Computed values

Q: What does HISS give for an N vacancy with added H near the interface of Si3N4 on the polar faces of Al0.25Ga0.75N (1.4 Å deep in a-Si3N4 on N-face Al0.25Ga0.75N (000-1), interface 2) (remark: one site in one model; the passivant doesn't stay bonded at the defect; its depth differs with its charge; the same calculation in HSE06 missed its lab check)?
A: The thermodynamic charge-state transition energy (+2/0) from the valence band top of Al0.25Ga0.75N is 3.34 eV.

Q: What does HISS give for an O vacancy near the interface of SiO2 deposited on the polar faces of Al0.25Ga0.75N (depth 1.4 Å in a-SiO2 from interface 2 with the N face (000-1) of Al0.25Ga0.75N, site with 2 Si neighbours) (remark: one site in one model; a metastable level in HSE06; the same calculation in HSE06 missed its lab check)?
A: The thermodynamic charge-state transition energy (+1/0) from the valence band top of Al0.25Ga0.75N is 1.73 eV.

Q: What does HSE06 hybrid DFT give for an interface-adjacent H interstitial in the Al2O3/Al0.25Ga0.75N(0001) heterostructure (5.0 Å into the Al0.25Ga0.75N from interface 2, the N face, (000-1), of Al0.25Ga0.75N against Al2O3, bonded to 1 N at charge +1, bonded to 1 Al + 2 Ga at charge -1) (remark: one site in one model; a metastable level; this method missed its lab check)?
A: The thermodynamic charge-state transition energy (0/-1) from the valence band top of Al0.25Ga0.75N is 2.07 eV, the (0/-1) charge transition level below the CBM of Al0.25Ga0.75N is 1.64 eV, the E(0/-1) − E_V, with E_V of amorphous Al2O3 is 3.12 eV and the energy from the 0/-1 transition level up to the amorphous Al2O3 CBM is 2.32 eV.